DFT results

| Compound | Symmetry | Theory | Remark | Result | experiment |
|---|---|---|---|---|---|
| alpha-bismuth oxide | P21/c | DD-RSH-CAM with spin-orbit coupling | - | computed bandgap 3.61 eV | band gap 2.8 eV (α, monoclinic) |
| AgPb7Al16Se16S16 | P2 | HSEsol | the magnetic order is undecided | magnetic moment per atom 0.02 μB per atom | - |